AlLa2Si2 (space group Immm) | DFT (PBEsol) | longitudinal acoustic velocity (polycrystalline average) 5.152 km s⁻¹ | polycrystalline shear wave velocity 3.022 km s⁻¹ | Debye temperature (elastic) 352.4 K
CoMg (space group P4/mmm) | DFT (PBEsol) | net magnetic moment μ 0.50 Bohr magnetons per atom